DFT results

When the initial uptake of tricarbonyl(trimethylenemethane)ruthenium after the inhibitor 1-hexyne (100 Pa; a layer with a one-molecule gap in each cell wherever it stays) on clean TiN(100) versus NH$_{2}$/NH-terminated amorphous Si$_{3}$N$_{4}$ (4.3 and 4.3 nm⁻², respectively) (precursor pressure of 10 Pa) is calculated with transition-state theory on r2SCAN+rVV10 (no better than guessing on published processes) (remark: this method missed its lab check on sticking probabilities; first steps on ideal surfaces, not a film's selectivity; one patch of a glass that a learned potential made; the limits are for a further step that takes 1 s or no time; the slab has a lower form; this approach missed its lab check on selectivity; uptake on TiN(100) is rough), the lower limit of log10 of the uptake rate on TiN(100) over that on Si3N4 (150 °C) is -6.2, the lower limit of log10 of the uptake rate on TiN(100) over that on Si3N4 (250 °C) is -7.5, the lower limit of log10 of the uptake rate on TiN(100) over that on Si3N4 (350 °C) is -8.4, the upper limit of log10 of the uptake rate on TiN(100) over that on Si3N4 (150 °C) is 10.8, the upper limit of log10 of the uptake rate on TiN(100) over that on Si3N4 (250 °C) is 10.6 and the upper limit of log10 of the uptake rate on TiN(100) over that on Si3N4 (350 °C) is 8.9.